Computed values

At the N12-SX level, a 2D sheet of Bi2Se2Te (remark: doubtful) shows an electron affinity of 4.13 eV.

At the DFT-PBEsol level, the (11-20) surface of InAlNSb (P3m1) (3.9 Å film) shows an electron affinity of 3.65 eV.

At the DFT (r2SCAN) level, the (001) surface of CaZnAs (C2/m) (12.7 Å film) shows an electron affinity of 2.43 eV.

According to PBEsol+D3(BJ), a 2D sheet of SiP (R3m, No. 160) (1 monolayer) has an electron affinity of 4.51 eV.

According to r²SCAN+D4, the (100) surface of MgZn4Se4Te (Imm2) (8.2 Å film) has an electron affinity of 3.56 eV.

According to TASK, the (110) surface of NaTaN2 (sodium tantalum nitride) (I-42d, No. 122) (3.8 Å thick layer) has an electron affinity of 1.28 eV.

According to r²SCAN+rVV10, a (110)-oriented zinc-blende BP surface (F-43m, No. 216) (14.4 Å thick layer) has an electron affinity of 5.12 eV.

At the DFT-PBEsol level, the (11-20) surface of GaAlBi2 (R3m) (9.0 Å film) shows an electron affinity of 3.85 eV.

At the BEEF-vdW level, a (110)-oriented alpha-Rb2Te surface (Pnma, No. 62) (9.4 Å thick layer) shows an electron affinity of 2.14 eV. When Rb2Te (phase not stated) is measured, the electron affinity is 0.5 eV.

At the DFT (r2SCAN) level, the neutral Se vacancy (V_{Se}) in a sheet of MoWS3Se (36-atom supercell) (remark: doubtful) shows an electron affinity of 4.81 eV.

At the SCAN+rVV10 level, the (110) surface of Ca3SnSe4 (P4/mmm) (11.8 Å film) shows an electron affinity of 2.68 eV.

At the optB88-vdW level, a 2D sheet of SnHfSe3 (tin hafnium selenide) (P21/m, No. 11) (1 monolayer) shows an electron affinity of 4.91 eV.

At the DFT-PBEsol level, the (11-20) surface of LiLuSTe (P3m1) (8.2 Å film) shows an electron affinity of 3.13 eV.

At the SCAN+rVV10 level, a 2D sheet of ZnB2C8N8 (P-3m1, No. 164) (2-layer-thick film) shows an electron affinity of 4.78 eV.

According to DFT (LDA), a (100)-oriented Ga3N2P surface (Imm2, No. 44) (5.1 Å thick layer) has an electron affinity of 4.57 eV.

According to DFT-PBEsol, a (101)-oriented tetragonal NbGdO4 surface (14.2 Å thick layer) has an electron affinity of 2.49 eV.

At the DFT-PBEsol level, the (110) surface of CsBaIrH6 (cesium barium iridium hydride) (F-43m, No. 216) (11.7 Å thick layer) shows an electron affinity of 1.47 eV.

According to HSE03, a (11-20)-oriented NaKGe2As2 surface (P3m1, No. 156) (7.6 Å thick layer) has an electron affinity of 2.43 eV.

According to r²SCAN+rVV10, a (100)-oriented orthorhombic FeBiO3 surface (5.5 Å thick layer) (remark: not the ground state) has an electron affinity of 4.35 eV.

According to DFT-PBEsol, the (101) surface of Sr3Al2O6 (I4/mmm) (7.4 Å film) has an electron affinity of 2.20 eV.

At the DFT (LDA) level, a (100)-oriented AlZnNO surface (Pca21, No. 29) (5.5 Å thick layer) shows an electron affinity of 3.58 eV.

According to hybrid DFT (HSE06), the (11-20) surface of Cs5AuAs2 (cesium gold arsenide) (R-3m, No. 166) (12.3 Å thick layer) has an electron affinity of 1.41 eV.

According to hybrid DFT (HSE06), a (100)-oriented Zn3Cd2S4Se surface (I-4m2, No. 119) (7.9 Å thick layer) has an electron affinity of 3.56 eV.

According to DFT-PBEsol, a (100)-oriented Ag2CaSiSe4 surface (I222, No. 23) (14.1 Å thick layer) has an electron affinity of 4.40 eV.

According to DFT (r2SCAN), the (001) surface of baryte (BaSO4) (7.1 Å thick layer) has an electron affinity of 0.93 eV.

At the DFT (r2SCAN) level, a (11-20) film of InAl2NAs2 (about 8 Å thick (on the ordered crystal's own axes)) shows an electron affinity of 4.31 eV.

According to r²SCAN+D3(BJ)-ATM, the (11-20) surface of Mg2CdZnSe4 (P3m1) (10.4 Å film) has an electron affinity of 3.60 eV.

According to HSE06+D3(BJ), a 2D sheet of ordered PtS0.5Se1.5 (P21/m, No. 11) (1 monolayer) (remark: doubtful: this k-mesh is coarse for a metal) has an electron affinity of 4.20 eV.

At the vdW-DF3-opt2 level, the (100) surface of CdO (cadmium oxide) (I4/m, No. 87) (9.0 Å thick layer) shows an electron affinity of 5.17 eV.

According to WC, the (010) surface of BaAuBiSe3 (barium gold bismuth selenide) (P21/m, No. 11) (6.4 Å thick layer) (remark: doubtful: the cells may differ in a second way, such as a distortion that only some of them made, so their differences needn't come from the stated change) has an electron affinity of 3.31 eV.

At the hybrid DFT (HSE06) level, a (100)-oriented Zn2CdSTe2 surface (Imm2, No. 44) (12.6 Å thick layer) shows an electron affinity of 3.57 eV.

At the hybrid DFT (HSE06) level, the (100) surface of HfO2 (hafnium oxide) (C2/m, No. 12) (5.2 Å thick layer) shows an electron affinity of 2.68 eV. Measurements on HfO2 (phase not stated) find an electron affinity of 2.7 eV.